Computed values

| formula | space group | system | functional | remark | nearest-neighbor O–Ga distance (smaller of 2 distinct values) [Å] | d_min(O–Ga), higher of 2 distinct values [Å] |
|---|---|---|---|---|---|---|
| gallium oxide(111) | C2/m, #12 | β-gallia-type structure, axes b < c < a, β = 104°, 17.9 Å slab, relaxed in the 1×1 cell, cut between atomic planes 1.16 Å apart, with O outermost on both sides, on one of the slab's two faces, for the outermost O atom | DFT-r2SCAN | a lower structure may be missing | 1.796 | 1.806 |